DFT results

| Compound | Symmetry | System | Functional | Average V–O bond length [angstrom] | Average Al–O bond length [angstrom] |
|---|---|---|---|---|---|
| GdAl0.875V0.125O3 | Pnma, No. 62 | random substitutional alloy | r2SCAN+U | 1.99 | 1.91 |